CaLa3Pt2 (space group Pmc21), (110) surface, 13.0 Å film / SG4 (remark: doubtful: it includes the strain energy of another functional's geometry) / surface energy 0.90 J/m²
Sc4HfAl2 (space group R-3m), (0001) surface, 14.5 Å film / PET-OMat-S (machine-learned potential) / surface energy 1.09 J/m²
tetragonal In6Co4Ca (space group I-42m, No. 121), (0 0 1)-oriented surface, film thickness 4.8 Å / HISS (remark: doubtful: it includes the strain energy of another functional's geometry) / surface energy 0.95 J/m²
Ca3Pd2Sn3 (space group C2/m), (010) surface, 4.6 Å film / HSE06 hybrid DFT (remark: doubtful: it includes the strain energy of another functional's geometry) / surface energy 1.00 J/m²
tetragonal Zn2ZrSc (space group P4/mmm, No. 123), (1 1 0)-oriented surface, film thickness 6.9 Å / HSE06 hybrid DFT (remark: doubtful: it includes the strain energy of another functional's geometry) / surface energy 1.61 J/m²
orthorhombic ordered In0.6Ga0.4P0.2Sb0.8 (space group Imm2, No. 44), (1 0 0)-oriented surface, film thickness 8.8 Å / DFT (PBEsol) / surface energy 0.43 J/m²
tetragonal PtV2Si2 (space group P4/mbm, No. 127), (1 0 0)-oriented surface, film thickness 6.2 Å / SevenNet-l3i5 (machine-learned potential) / surface energy 1.33 J/m²
hexagonal Cu4Ti3Ge2 (space group P-62m, No. 189), (10-10)-oriented surface, film thickness 15.9 Å / HSE06 hybrid DFT (remark: doubtful: it includes the strain energy of another functional's geometry) / surface energy 2.06 J/m²